Computed values

tetragonal BiScSe (I4/mmm, no. 139) by DFT (PBEsol) -> density 7.597 g/cm³, mean distance to the nearest neighbour 2.745 Å, lattice constant a 4.143 Å, lattice constant c 16.95 Å, mean distance from the Bi site to its 4 nearest neighbours 2.930 Å
cubic RhCuMnHf (F-43m, no. 216) by r2SCAN meta-GGA -> density 10.71 g/cm³, mean distance to the nearest neighbour 2.721 Å, lattice constant a 6.283 Å, mean distance from the Cu site to its 8 nearest neighbours 2.721 Å
monoclinic Ge4F4I3Br (Cm, no. 8) by r2SCAN+rVV10 -> density 4.642 g/cm³, mean distance to the nearest neighbour 2.160 Å, lattice constant a 8.598 Å, lattice constant b 8.017 Å, lattice constant c 9.600 Å, β of the conventional cell 116.6 °
AgBiO3 (C2/m) by r2SCAN meta-GGA -> density 7.921 g/cm³, mean distance to the nearest neighbour 2.162 Å, lattice constant a 5.718 Å, lattice constant b 9.785 Å, lattice constant c 6.095 Å, β of the conventional cell 116.2 °; vs measured: AgBiO3 (ilmenite-type, R-3): density = 8.18 g/cm³ (296 K, from unit cell, neutron powder diffraction)
monoclinic Al2Ag2SSe3 (C2, no. 5) by r2SCAN meta-GGA -> density 4.723 g/cm³, mean distance to the nearest neighbour 2.385 Å, lattice constant a 12.23 Å, lattice constant b 5.986 Å, lattice constant c 5.880 Å, β of the conventional cell 118.3 °
cubic WLiCs2F6 (Fm-3m, no. 225) by r2SCAN meta-GGA -> density 5.915 g/cm³, mean distance to the nearest neighbour 2.287 Å, lattice constant a 8.621 Å, mean distance from the Li site to its 6 nearest neighbours 2.233 Å
CsIn4I5 (I4/m) by r2SCAN meta-GGA -> density 4.433 g/cm³, mean distance to the nearest neighbour 3.401 Å, lattice constant a 11.30 Å, lattice constant c 7.197 Å, mean distance from the Cs site to its 6 nearest neighbours 3.736 Å
monoclinic ZnBeCd2S2Se2 (Pm, no. 6) by r2SCAN meta-GGA -> density 4.826 g/cm³, mean distance to the nearest neighbour 2.306 Å, lattice constant a 6.513 Å, lattice constant b 3.967 Å, lattice constant c 6.943 Å, β of the conventional cell 90.19 °
orthorhombic Lu2MgO4 (Imma, no. 74) by r2SCAN meta-GGA -> density 7.861 g/cm³, mean distance to the nearest neighbour 2.121 Å, lattice constant a 6.377 Å, lattice constant b 6.494 Å, lattice constant c 8.941 Å, mean distance from the Lu site to its first shell of neighbours 2.164 Å
Rb2NaInI2Cl2 (P2/m) by HSE06 hybrid DFT -> density 3.308 g/cm³, mean distance to the nearest neighbour 3.280 Å, lattice constant a 8.498 Å, lattice constant b 4.678 Å, lattice constant c 8.583 Å, β of the conventional cell 111.3 °
orthorhombic Pd2Au3Ni3 (C222, no. 21) by r2SCAN meta-GGA -> density 14.02 g/cm³, mean distance to the nearest neighbour 2.676 Å, lattice constant a 5.477 Å, lattice constant b 7.738 Å, lattice constant c 5.476 Å, mean distance from Ni to its 12 nearest neighbours 2.732 Å
rhombohedral GaAl4P4Bi (R3m, no. 160) by r2SCAN meta-GGA -> density 3.779 g/cm³, mean distance to the nearest neighbour 2.399 Å, lattice constant a 3.976 Å, lattice constant c 49.16 Å, mean distance from the Bi site to its 4 nearest neighbours 2.637 Å
Hf3Sn (Pm-3m) by DFT (PBEsol) -> density 12.96 g/cm³, mean distance to the nearest neighbour 3.094 Å, lattice constant a 4.376 Å, mean distance from the Hf site to its 12 nearest neighbours 3.094 Å
rhombohedral SnHgPb2Se4 (R-3m, no. 166) by HSE06 hybrid DFT -> density 7.989 g/cm³, mean distance to the nearest neighbour 2.983 Å, lattice constant a 4.273 Å, lattice constant c 41.39 Å, mean distance from the Hg site to its 6 nearest neighbours 2.907 Å
tetragonal Cs2K2SSe (P4mm, no. 99) by HSE06 hybrid DFT -> density 3.099 g/cm³, mean distance to the nearest neighbour 3.192 Å, lattice constant a 5.299 Å, lattice constant c 8.682 Å, mean distance from the Cs site to its 12 nearest neighbours 3.833 Å
cubic BiGaBa2O6 (Fm-3m, no. 225) by r2SCAN meta-GGA -> density 7.716 g/cm³, mean distance to the nearest neighbour 2.199 Å, lattice constant a 8.238 Å, mean distance from the Ga site to its 6 nearest neighbours 2.007 Å
cubic FeMn2Ge (F-43m, no. 216) by DFT (PBEsol) (remark: doubtful) -> density 8.860 g/cm³, mean distance to the nearest neighbour 2.439 Å, lattice constant a 5.633 Å, mean distance from the Ge site to its 8 nearest neighbours 2.439 Å
Bi2SO6 (Ccce) by r2SCAN meta-GGA -> density 7.571 g/cm³, mean distance to the nearest neighbour 1.852 Å, lattice constant a 5.750 Å, lattice constant b 14.44 Å, lattice constant c 5.771 Å, mean distance from S to its 4 nearest neighbours 1.483 Å
orthorhombic Mo4Ti3Ta (Pmmm, no. 47) by r2SCAN meta-GGA -> density 9.219 g/cm³, mean distance to the nearest neighbour 2.716 Å, lattice constant a 3.177 Å, lattice constant b 4.515 Å, lattice constant c 8.894 Å, mean distance from the Ti site to its first shell of neighbours 2.885 Å
monoclinic GaAuCuCa2 (Cm, no. 8) by r2SCAN meta-GGA -> density 6.294 g/cm³, mean distance to the nearest neighbour 2.765 Å, mean distance from Cu to its 10 nearest neighbours 2.921 Å, mean distance from Au to its 10 nearest neighbours 2.946 Å
orthorhombic InAl2Pd9 (Immm, no. 71) by r2SCAN meta-GGA -> density 10.36 g/cm³, mean distance to the nearest neighbour 2.686 Å, lattice constant a 4.061 Å, lattice constant b 7.279 Å, lattice constant c 12.21 Å, mean distance from In to its 12 nearest neighbours 2.817 Å
hexagonal AuV4SiC2 (P-6m2, no. 187) by r2SCAN meta-GGA -> density 7.951 g/cm³, mean distance to the nearest neighbour 2.175 Å, lattice constant a 2.947 Å, lattice constant c 12.57 Å, mean distance from the V site to its 3 nearest neighbours 2.014 Å
tetragonal LaPO4 (I4_1/a, no. 88) by r2SCAN meta-GGA -> density 5.231 g/cm³, mean distance to the nearest neighbour 1.709 Å, lattice constant a 4.995 Å, lattice constant c 11.90 Å, mean distance from the P site to its 4 nearest neighbours 1.545 Å; vs measured: LaPO4 (monazite, P21/c): density = 5.08 g/cm³ (calculated from cell)
tetragonal NiK2Sr2O2S2 (I4/mmm, no. 139) by r2SCAN meta-GGA -> density 3.796 g/cm³, mean distance to the nearest neighbour 2.586 Å, lattice constant a 4.148 Å, lattice constant c 20.76 Å, mean distance from the S site to its 9 nearest neighbours 3.126 Å